Simulation summary

| Formula | Functional | Remark | Reaction energy relative to isolated adsorbed species, without coadsorbate interactions [eV] |
|---|---|---|---|
| the reaction CH2CH(CH2)O* → CH2CH(CH)O* + H* on Rh(100) | rev-vdW-DF2 | not checked against measurements | 0.12 |